{"compound": "AlB2-type MgB2", "space_group": "P6/mmm", "method": "DFT-PBEsol", "remark": "the same as without the splitting, since it is a metal in PBEsol", "highest zone-center phonon frequency with LO-TO splitting [1/cm]": 692}
{"compound": "zircon-type scandium phosphate", "space_group": "I4_1/amd", "method": "revPBE+D3", "highest zone-center phonon frequency with LO-TO splitting [1/cm]": 1171}